Si(100)-2×1 with the dangling bond of every dimer atom saturated by one H, etch step (*Si)2(*SiH)SiH + H(g) → (*Si)(*SiH)SiH2 + *Si (H• breaking the Si-Si back bond; doped with As; As in place of a subsurface Si, two bonds from the site), lateral cell size: 1.18 nm² by HSE06-D3(BJ)//r²SCAN+rVV10 (remark: a state is metallic, and so sensitive to the k-mesh; its electronic state is in doubt; its k-points omit Γ, so the gap may be too wide) → computed HOMO–LUMO gap of the thin slab before the step, including surface states 0.00 eV
amorphous SiO2 with a free OH density of 1.4 nm⁻², etch step (*O)3SiF + HF(g) → (*O)2SiF2 + *OH (HF breaking the Si-O back bond, with a neighbouring group of the surface as the proton's relay), reacting Si: initial d(Si-F) = 1.58 Å, d(Si-O) = 1.63, 1.63, 1.65 Å, 1.63 Å bond broken, 1.45 nm² supercell by HSE06-D3(BJ)//r²SCAN+rVV10 (remark: one patch of a glass that a learned potential made; one site of one small amorphous model; the surface is metastable, as it has a lower form) → computed HOMO–LUMO gap of the thin slab before the step, including surface states 6.94 eV, HOMO level of the slab before the etch step (E_vac = 0) -8.98 eV, slab LUMO energy vs. vacuum before the reaction step -2.03 eV